When the C–vacancy complex (C_As–V_As) in zinc-blende AlAs (F-43m) (defect charge +2, Cs point symmetry) is calculated with HSE06 at r2SCAN's lattice (remark: the structure may be metastable in r2SCAN), the mean C–Al distance over 3 neighbors of the defect C atom in a 64-site cell with one k-point is 1.999 Å.